Computed values

According to r2SCAN meta-GGA, PdFeF$_{5}$ (P$\bar{1}$, #2) has an E$_{f}$ of -2.07 eV per atom.

According to r2SCAN meta-GGA, PtNiSc$_{2}$P$_{2}$ (Pmc2$_{1}$, #26) has an E$_{f}$ of -1.32 eV per atom.